Simulation summary

Formula, Space group, Theory, dE_g/dP [meV/GPa], Calculated bandgap volume deformation potential αV [eV], Calculated derivative of the smallest direct gap with respect to ln V [eV], B [GPa]
ordered LaSe1.75S0.25, P1, r²SCAN+rVV10, -61.7, 4.28, 3.39, 69.3